We ran transition-state theory on rev-vdW-DF2//r2SCAN+rVV10 on the reaction O-[C4H12NSi]* + Hf(OiPr)4 → O-Hf(OiPr)3* + [C4H12NSi]OiPr (Hf(OiPr)4 = tetraisopropoxohafnium) at a full inhibitor layer of bis(dimethylamino)dimethylsilane (bound by SiMe2(NMe2)2 + H* → SiC4H12N* + C2H7N; 2.1 per nm²) on amorphous SiO2 with 4.1 OH per nm² (1.45 nm² cell, gas at 10 Pa) (remark: not checked against measurements; an unconfirmed saddle; one patch of a glass that a learned potential made; the slab has a lower form; with estimated vibrations) and found that its log10 of the net rate per site in s⁻¹ at 150 °C, for this reaction in the absence of competing ones is -17.5, its log10 of the net rate per site in s⁻¹ at 250 °C, for this reaction in the absence of competing ones is -15.2 and its log10 of the net rate per site in s⁻¹ at 350 °C, for this reaction in the absence of competing ones is -13.5.